When Sc2Al (space group P63/mmc) is calculated with rVV10, the DOS near EF (about ±0.4 eV) is 1.153 states/eV per atom.
We ran MGGAC on WC-type MoN (space group P-6m2) and found that its DOS near EF (about ±0.4 eV) is 0.573 states/eV per atom.
We ran DFT-PBEsol on Pb3NBi (space group P63/mmc, #194) and found that its DOS near EF (about ±0.4 eV) is 0.320 states/eV per atom.
We ran DFT-PBEsol on ZrNi2SiGe (space group I4mm) (3 + 3 superlattice) and found that its DOS near EF (about ±0.4 eV) is 0.628 states/eV per atom.
When Ba2Sr2Hg3Ga (space group Pm) (2 + 2 superlattice) is calculated with r²SCAN+D3(BJ)-ATM, the DOS near EF (about ±0.4 eV) is 0.782 states/eV per atom.
We ran DFT-PBEsol on Ca4Pt4AlCd (space group Pmmn, #59) (superlattice with a 2 + 2 repeat) and found that its DOS near EF (about ±0.4 eV) is 0.418 states/eV per atom.
We ran DFT-PBEsol on Pd2AlGa (space group P4/mmm) (2 + 2 superlattice) and found that its DOS near EF (about ±0.4 eV) is 0.335 states/eV per atom, its isotropic shear modulus μ (Hill approximation) is 39.04 GPa, its VRH Young's modulus is 108.5 GPa, its Poisson's ratio (Hill) is 0.389, its aggregate compressional wave velocity VP is 4.884 km s⁻¹ and its speed of sound (shear waves, polycrystal) is 2.079 km s⁻¹.
When Au2Zn3Cu3 (space group Pmmm, #47) (superlattice with a 1 + 1 repeat) is calculated with BEEF-vdW, the DOS near EF (about ±0.4 eV) is 0.297 states/eV per atom.
When YSiGe (space group P6/mmm, #191) (superlattice with a 1 + 1 repeat) is calculated with HSE12s, the DOS near EF (about ±0.4 eV) is 0.416 states/eV per atom.
When LaZrCo2SiGe (space group P2/m, #10) (superlattice with a 1 + 1 repeat) is calculated with DFT-PBEsol, the DOS near EF (about ±0.4 eV) is 0.759 states/eV per atom.
We ran DFT-HSE06 on RhPt2AlGa (space group Cmmm, #65) (superlattice with a 1 + 1 repeat) (remark: doubtful: the k-mesh, or the interpolation on it, may be too coarse) and found that its DOS near EF (about ±0.4 eV) is 0.185 states/eV per atom.
We ran v2-sregTM on B2 IrAl (space group Pm-3m) and found that its DOS near EF (about ±0.4 eV) is 0.326 states/eV per atom.
When UBiTe (space group P4/nmm) is calculated with TM, the DOS near EF (about ±0.4 eV) is 1.137 states/eV per atom, the spin polarization near the Fermi level is 78.70 % and the maximum site-projected spin moment is 2.583 Bohr magnetons.
When MoWRhCo (space group Pmmm) (2 + 2 superlattice) is calculated with DFT-HSE06 (remark: doubtful: differences from other cells or methods may come from unequal k-meshes, smearings or other settings), the DOS near EF (about ±0.4 eV) is 0.405 states/eV per atom.
When Fe2Co4ZnSi (space group P4/nmm, #129) (superlattice with a 2 + 2 repeat) is calculated with DFT-r2SCAN, the DOS near EF (about ±0.4 eV) is 0.394 states/eV per atom, the spin polarization near the Fermi level is -11.68 %, the isotropic shear modulus μ (Hill approximation) is 107.7 GPa, the VRH Young's modulus is 275.6 GPa, the maximum site-projected spin moment is 2.952 Bohr magnetons and the element-resolved orbital moment for the most magnetic element is 0.039 Bohr magnetons.
We ran TM on B19 NbPt and found that its DOS near EF (about ±0.4 eV) is 0.811 states/eV per atom.
We ran DFT (LDA) on NbPd3 (space group Pmmn, #59) and found that its DOS near EF (about ±0.4 eV) is 0.600 states/eV per atom.
We ran DFT-r2SCAN on TiCo2Pt (space group P4/mmm, #123) (remark: doubtful) and found that its DOS near EF (about ±0.4 eV) is 0.543 states/eV per atom, its spin polarization near the Fermi level is -82.95 % and its maximum site-projected spin moment is 1.400 Bohr magnetons.
We ran MN15-L on CoB (space group Pnma, #62) (remark: doubtful: the average over energy may be far from the value at the Fermi level itself, and can even change the other way) and found that its DOS near EF (about ±0.4 eV) is 0.328 states/eV per atom.
We ran DFT-PBEsol on Nb2SeS (space group Pmm2) (4 + 4 superlattice) and found that its DOS near EF (about ±0.4 eV) is 0.647 states/eV per atom.
We ran DFT-r2SCAN on Ba4Mg3Cd (space group Im-3m) and found that its DOS near EF (about ±0.4 eV) is 0.911 states/eV per atom.
When MoW (space group P4/mmm, #123) (superlattice with a 3 + 3 repeat) is calculated with DFT-r2SCAN, the DOS near EF (about ±0.4 eV) is 0.522 states/eV per atom, the Poisson's ratio (Hill) is 0.303, the aggregate compressional wave velocity VP is 5.671 km s⁻¹, the speed of sound (shear waves, polycrystal) is 3.014 km s⁻¹ and the Debye temperature from elastic constants is 399.9 K.
When TaRh (space group Pmma, #51) is calculated with AM05, the DOS near EF (about ±0.4 eV) is 0.912 states/eV per atom.
When Au2NiGa (space group I4/mmm, #139) is calculated with DFT-HSE06, the DOS near EF (about ±0.4 eV) is 0.337 states/eV per atom.